Calculated properties

According to r²SCAN+rVV10, Li2TbYTe4 [Cm] has a formation energy per atom of -1.50 eV/atom.
According to r²SCAN+rVV10, As3B5S3 [Cc, No. 9] has a formation energy per atom of -0.24 eV/atom.
At the r²SCAN+rVV10 level, Al13MgNaTe20 [P1, No. 1] shows a formation energy per atom of -0.58 eV/atom.
At the r2SCAN meta-GGA level, Hf13Li5N16 [P2/m, No. 10] shows a formation energy per atom of -1.71 eV/atom.
According to r²SCAN+rVV10, Ag2Cs2S2SnTe2 [C2/c, No. 15] has a formation energy per atom of -0.71 eV/atom.
At the r2SCAN meta-GGA level, B5C2N5 [Cm, No. 8] shows a formation energy per atom of -1.09 eV/atom.
At the r2SCAN meta-GGA level, N3ReSc [Cmcm, No. 63] shows a formation energy per atom of -0.77 eV/atom.
According to r²SCAN+D4, Ra2VO2N2H [Pnma] has a formation energy per atom of -1.89 eV/atom.
At the r²SCANh level, O21PbTa3Y8 [C2, No. 5] shows a formation energy per atom of -3.50 eV/atom.
At the r²SCAN+rVV10 level, Cu3ISe48Ti24Zn [Pm, No. 6] shows a formation energy per atom of -1.21 eV/atom.
According to r²SCAN+rVV10, AsB3Na [P-3m1, No. 164] has a formation energy per atom of -0.17 eV/atom.
At the r²SCAN+rVV10 level, Rb3BiO3 [P213] shows a formation energy per atom of -1.52 eV/atom.
At the HSE06 hybrid DFT level, Mg3Al4O9 [P-1] shows a formation energy per atom of -3.04 eV/atom.
At the r²SCAN+rVV10 level, CaHg2Cl6 [P42/mnm] shows a formation energy per atom of -1.44 eV/atom.
According to r²SCAN+rVV10, Fr2Au [P-3m1] has a formation energy per atom of -0.14 eV/atom.
At the HSE06+D3 level, Rb2S [P63/mmc] shows a formation energy per atom of -1.02 eV/atom. Experimentally, Rb2S (Fm-3m) has a formation enthalpy of -365 kJ/mol (298 K).
According to r²SCAN+rVV10, AgMo2(PO4)3 [C2/c] has a formation energy per atom of -2.10 eV/atom.
According to r2SCAN meta-GGA, Pt4Be [I4/m] has a formation energy per atom of -0.28 eV/atom.
According to r2SCAN meta-GGA, Ag2BiCu4O8 [C2/m, No. 12] has a formation energy per atom of -0.62 eV/atom.
At the r2SCAN meta-GGA level, La4O5Te [I-4m2, No. 119] shows a formation energy per atom of -3.42 eV/atom.
At the r2SCAN meta-GGA level, FeNb2O6 [Pbcn] shows a formation energy per atom of -2.58 eV/atom.
At the r2SCAN meta-GGA level, LaAg2GaS4 [I222] shows a formation energy per atom of -1.09 eV/atom.
According to r2SCAN meta-GGA, BeLi2O2 [P2_1/c, No. 14] has a formation energy per atom of -2.38 eV/atom.
According to r²SCAN+rVV10, HfMo2O8 (hafnium molybdate) [P-3m1, No. 164] has a formation energy per atom of -2.55 eV/atom.